First-principles data

1. tetragonal lithium strontium nitride Li$_4$SrN$_2$ (I4$_1$/amd, tetragonal): r2SCAN+rVV10, averaged at 300 K mean hole mass 4.69 mₑ